DFT results

NiZrF₆ (Fm-3m), -0.75% (001) biaxial strain by PBEsol → volume per atom 15.6 Å^3/atom
Zr₃S₂Se₄ (P3m1) by MACE-MPA-0+D3(BJ) (machine-learned potential) → volume per atom 23.8 Å^3/atom
HfMo₂Si₆ (C222) by HSEsol → volume per atom 13.8 Å^3/atom
Al₃BN₂Sb₂ (P3m1) by HISS → volume per atom 16.3 Å^3/atom